DFT results

* LaCe5CoSn2 [Amm2, no. 38]: AM05+SOC (remark: doubtful: it includes the strain energy of another functional's geometry) energy relative to the composition-weighted average of La6CoSn2 and Ce6CoSn2 in their P-62m forms 15.48 meV atom⁻¹